OFR2 predicts that a W dopant on a Mo site ($\mathrm{W_{Mo}}$) in TiMoCoAl (No. 216) (substitution level 1/8) has a density of electronic states g(E) within roughly 0.4 eV on either side of the Fermi level of 0.867 states/eV per atom, a spin polarization near the Fermi level of -6.95 %, a total spin moment per cell of 26.63 Bohr magnetons and a maximum atom-resolved spin moment of 1.571 Bohr magnetons.
HSE06 predicts that Co substituting for Fe (site 1 of 2) in YbFe2 (P63/mmc) (12.5% Co) has a density of electronic states g(E) within roughly 0.4 eV on either side of the Fermi level of 0.678 states/eV per atom, a spin polarization near the Fermi level of -65.87 %, a total spin moment per cell of 18.8 Bohr magnetons and a maximum atom-resolved spin moment of 2.891 Bohr magnetons.
PBEsol gives a Ga dopant on an In site ($\mathrm{Ga_{In}}$) in Pd$_6$InSb (No. 187) (substitution level 1/6) a density of electronic states g(E) within roughly 0.4 eV on either side of the Fermi level of 0.471 states/eV per atom.
r2SCAN+D3(BJ) predicts that a N dopant on an O site ($\mathrm{N_{O}}$) in OsOCl$_2$ (No. 71) (substitution level 1/9) has a density of electronic states g(E) within roughly 0.4 eV on either side of the Fermi level of 0.218 states/eV per atom.
TM predicts that a neutral Pt vacancy ($\mathrm{V_{Pt}}$) (site 2 of 3) in Pt$_5$Sn (No. 65) (36 atoms per supercell) has a density of electronic states g(E) within roughly 0.4 eV on either side of the Fermi level of 0.762 states/eV per atom.
HSE06 gives a Cr dopant on a Mo site ($\mathrm{Cr_{Mo}}$) (site 2 of 3) in Nb$_9$Mo$_7$ (No. 221) (substitution level 1/14) a density of electronic states g(E) within roughly 0.4 eV on either side of the Fermi level of 0.643 states/eV per atom.
PBEsol gives MoWNi$_6$Ga$_4$ (No. 139) a density of electronic states g(E) within roughly 0.4 eV on either side of the Fermi level of 0.662 states/eV per atom and an excess enthalpy over a mechanical mixture of P4/mmm WNi$_3$Ga$_2$ and P4/mmm MoNi$_3$Ga$_2$ of -1.651 meV per atom.
PBEsol gives Mo$_2$GaC MAX phase (No. 194) a density of electronic states g(E) within roughly 0.4 eV on either side of the Fermi level of 0.579 states/eV per atom.
PBEsol predicts that a neutral Ni-on-Ge antisite defect ($\mathrm{Ni_{Ge}}$) in Ni$_3$Ge (No. 194) (24 atoms per supercell) has a density of electronic states g(E) within roughly 0.4 eV on either side of the Fermi level of 1.232 states/eV per atom, a spin polarization near the Fermi level of -8.47 % and a maximum atom-resolved spin moment of 0.420 Bohr magnetons.
PBEsol gives a Bi dopant on a Sn site ($\mathrm{Bi_{Sn}}$) in SnSb$_{11}$ (No. 156) (substitution level 1/4) a density of electronic states g(E) within roughly 0.4 eV on either side of the Fermi level of 0.286 states/eV per atom.
r2SCAN+SOC predicts that Ba$_2$IrGaN (No. 123) has a density of electronic states g(E) within roughly 0.4 eV on either side of the Fermi level of 0.584 states/eV per atom.
r2SCAN+SOC predicts that an Al dopant on a Zn site ($\mathrm{Al_{Zn}}$) (next to 4 Au, 4 Ir and 6 Zn) in Ir$_2$AuZn$_3$ (No. 123) (substitution level 1/12) (remark: doubtful) has a density of electronic states g(E) within roughly 0.4 eV on either side of the Fermi level of 0.279 states/eV per atom.
N12 predicts that CaAg$_6$In$_6$ (No. 12) has a density of electronic states g(E) within roughly 0.4 eV on either side of the Fermi level of 0.343 states/eV per atom.
TASK gives an Au dopant on a Pd site ($\mathrm{Au_{Pd}}$) in VPd$_{12}$ (No. 204) (substitution level 1/24) a density of electronic states g(E) within roughly 0.4 eV on either side of the Fermi level of 1.120 states/eV per atom.
r²SCAN predicts that a Si dopant on an Al site ($\mathrm{Si_{Al}}$) in TiMo$_5$Al$_2$ (No. 115) (substitution level 1/8) has a density of electronic states g(E) within roughly 0.4 eV on either side of the Fermi level of 0.545 states/eV per atom.
LDA gives CrPd$_5$P (No. 123) a density of electronic states g(E) within roughly 0.4 eV on either side of the Fermi level of 0.700 states/eV per atom, a spin polarization near the Fermi level of 73.62 % and a maximum atom-resolved spin moment of 3.042 Bohr magnetons.
LDA predicts that Nb$_5$Au (No. 65) has a density of electronic states g(E) within roughly 0.4 eV on either side of the Fermi level of 0.944 states/eV per atom.
HSE12 gives BaSr$_4$Ca$_8$ (No. 12) a density of electronic states g(E) within roughly 0.4 eV on either side of the Fermi level of 0.885 states/eV per atom.
LDA predicts that B11 TiAu (No. 129) has a density of electronic states g(E) within roughly 0.4 eV on either side of the Fermi level of 0.615 states/eV per atom.
HSE06 gives La3Rh9B2Ge (P-3m1) a density of electronic states g(E) within roughly 0.4 eV on either side of the Fermi level of 0.434 states/eV per atom, a polycrystalline shear modulus in the Voigt-Reuss-Hill approximation of 42.18 GPa, a polycrystalline Young's modulus (Hill) of 116.5 GPa, an elastic stiffness constant C$_{11}$ of 220.2 GPa, an elastic stiffness constant C$_{12}$ of 128.8 GPa and an elastic stiffness constant C$_{13}$ of 146.8 GPa.
r²SCAN gives a Sb dopant on a Bi site ($\mathrm{Sb_{Bi}}$) in Nb$_5$Bi (No. 12) (substitution level 1/4) a density of electronic states g(E) within roughly 0.4 eV on either side of the Fermi level of 0.759 states/eV per atom.
HSE06 gives a neutral H interstitial in Sc6NbO12 (R-3) (38-atom cell) a density of electronic states g(E) within roughly 0.4 eV on either side of the Fermi level of 0.388 states/eV per atom.
PBEsol gives an Al dopant on a Zn site ($\mathrm{Al_{Zn}}$) in Y$_6$RhZn (No. 12) (substitution level 1/4) a density of electronic states g(E) within roughly 0.4 eV on either side of the Fermi level of 1.231 states/eV per atom.
HSE06 predicts that Zr$_3$RhGa$_5$ (No. 157) has a density of electronic states g(E) within roughly 0.4 eV on either side of the Fermi level of 0.309 states/eV per atom.
r²SCAN predicts that Mo substituting for Ru (site 4 of 5) in Ru5Co3 (P3m1) (5% Mo) has a density of electronic states g(E) within roughly 0.4 eV on either side of the Fermi level of 0.944 states/eV per atom, a spin polarization near the Fermi level of -12.24 %, a total spin moment per cell of 20.71 Bohr magnetons and a maximum atom-resolved spin moment of 1.946 Bohr magnetons.
r²SCAN gives TiTa2Si2Ge4 (C2) a density of electronic states g(E) within roughly 0.4 eV on either side of the Fermi level of 0.272 states/eV per atom and an excess enthalpy over a mechanical mixture of C222 TiTa$_2$Ge$_6$ and C222 TiTa$_2$Si$_6$ of 16.91 meV per atom.
r2SCAN+rVV10 predicts that a neutral Zn vacancy ($\mathrm{V_{Zn}}$) (next to 12 Ni and 4 Zn) in ZrNi$_8$Zn$_3$ (No. 156) (36 atoms per supercell) has a density of electronic states g(E) within roughly 0.4 eV on either side of the Fermi level of 1.015 states/eV per atom.
HSE06 gives a B dopant on a C site ($\mathrm{B_{C}}$) (next to 1 Mo and 1 W) in La$_2$WMoC$_3$ (No. 8) (doped with 16.7% boron) a density of electronic states g(E) within roughly 0.4 eV on either side of the Fermi level of 0.386 states/eV per atom.
WC gives a neutral Ti-on-Cu antisite defect ($\mathrm{Ti_{Cu}}$) (16-fold site) in TiCu$_5$ (No. 216) (24 atoms per supercell) a density of electronic states g(E) within roughly 0.4 eV on either side of the Fermi level of 0.870 states/eV per atom.
r²SCAN gives a neutral W vacancy ($\mathrm{V_{W}}$) (next to 8 W) in NbW$_4$Mo (No. 156) (36 atoms per supercell) a density of electronic states g(E) within roughly 0.4 eV on either side of the Fermi level of 0.491 states/eV per atom.
rVV10 gives a Sb dopant on a Ti site ($\mathrm{Sb_{Ti}}$) in HfTiSe$_3$Te (No. 11) (substitution level 1/4) (remark: doubtful: the average over energy may be far from the value at the Fermi level itself, and can even change the other way) a density of electronic states g(E) within roughly 0.4 eV on either side of the Fermi level of 0.282 states/eV per atom.
LAK gives neutral interstitial N ($\mathrm{N_{i}}$) in Pd$_5$CdP (No. 123) (28 atoms per supercell) a density of electronic states g(E) within roughly 0.4 eV on either side of the Fermi level of 0.310 states/eV per atom.